Calculated properties

We ran PBE on TiGe2O6 (space group C2, monoclinic) and found that its mean distance from Ge to its 4 nearest neighbours is 1.765 Å and its mean distance from Ti to its 4 nearest neighbours is 1.818 Å.

We ran r2SCAN on Sn3Si4Ge (space group Cm, monoclinic) and found that its mean distance from Ge to its 4 nearest neighbours is 2.514 Å and its mean distance from Si to its 4 nearest neighbours is 2.510 Å.

When GeCSi6 (space group Pm, monoclinic) is calculated with PBEsol, the mean distance from Ge to its 4 nearest neighbours is 2.381 Å and the mean distance from C to its 4 nearest neighbours is 2.025 Å.

We ran r2SCAN on Si6GeC3Sn2 (space group Cm) and found that its mean distance from Ge to its 4 nearest neighbours is 2.135 Å and its mean distance from C to its 4 nearest neighbours is 2.021 Å.

We ran r2SCAN on Sn6SiGe3 (space group Pm) and found that its mean distance from Ge to its 4 nearest neighbours is 2.645 Å and its mean distance from Si to its 4 nearest neighbours is 2.611 Å.

We ran PBE on Si2GeN4 (space group P2_1/m, monoclinic) and found that its mean distance from Ge to its 4 nearest neighbours is 1.846 Å and its mean distance from Si to its 4 nearest neighbours is 1.752 Å.

When Si4GeC2Sn (space group Pm, monoclinic) is calculated with PBEsol, the mean distance from Ge to its 4 nearest neighbours is 2.269 Å and the mean distance from C to its 4 nearest neighbours is 2.003 Å.

We ran PBE on Pb6C4SnGe (space group C2) and found that its mean distance from Ge to its 4 nearest neighbours is 2.724 Å and its mean distance from Sn to its 4 nearest neighbours is 2.814 Å.

When In2SiGeO7 (space group Cm) is calculated with PBEsol, the mean distance from Ge to its 4 nearest neighbours is 1.756 Å and the mean distance from Si to its 4 nearest neighbours is 1.644 Å.

We ran PBEsol on GeSi5 (space group C2/m, monoclinic) and found that its mean distance from Ge to its 4 nearest neighbours is 2.398 Å.

We ran rVV10 on SnGe2ZnO4 (space group Pmm2) and found that its mean distance from Ge to its 4 nearest neighbours is 2.138 Å.

We ran PBE on LuScSiGeO7 (space group P1, triclinic) and found that its mean distance from Ge to its 4 nearest neighbours is 1.762 Å.

We ran r2SCAN on GeSiO4 (space group C2, monoclinic) and found that its mean distance from Ge to its 4 nearest neighbours is 1.745 Å.

When Si4Ge2CSn (space group Cm) is calculated with PBE, the mean distance from Ge to its 4 nearest neighbours is 2.426 Å and the mean distance from C to its 4 nearest neighbours is 2.130 Å.

When ZrGeSi4O12 (space group C222, orthorhombic) is calculated with PBEsol, the mean distance from Ge to its 4 nearest neighbours is 1.741 Å.

When Si4GeCSn2 (space group Cm, monoclinic) is calculated with r2SCAN, the mean distance from Ge to its 4 nearest neighbours is 2.456 Å and the mean distance from C to its 4 nearest neighbours is 2.147 Å.

We ran PBE on Si3Ge2C (space group Pm, monoclinic) and found that its mean distance from Ge to its 4 nearest neighbours is 2.346 Å and its mean distance from C to its 4 nearest neighbours is 2.062 Å.

We ran PBEsol on Ge2CSi5 (space group Pm) and found that its mean distance from Ge to its 4 nearest neighbours is 2.355 Å and its mean distance from C to its 4 nearest neighbours is 2.060 Å.

When Si3GeN4O2 (space group P1) is calculated with PBE, the mean distance from Ge to its 4 nearest neighbours is 1.826 Å.

We ran PBE on Li4Cd2SiGeO8 (space group C2, monoclinic) and found that its mean distance from Ge to its 4 nearest neighbours is 1.785 Å and its mean distance from Si to its 4 nearest neighbours is 1.660 Å.